- Ru at the Σ9 (221)[1-10] symmetric tilt grain boundary in fcc Ir, substituting for Ir, 2.25 solute atoms per nm²: PBEsol + Landauer transport (remark: the same calculation in r2SCAN missed its lab check on pure metals' clean boundaries; may not be converged) specific resistance added to the clean boundary's 0.021 fΩ m², specific resistance 0.631 fΩ m², mean electron reflection probability 55.5 %, Landauer conductance per area 0.8795 ×10¹⁵ S/m²